Calculated properties

r2SCAN+rVV10 gives Li16Ba3Te11 [R-3m] a formation energy of -1.4 eV/atom.
r2SCAN+rVV10 gives Cu₂Ge₂Te₃ [Imm2] a formation energy of -0.1 eV/atom.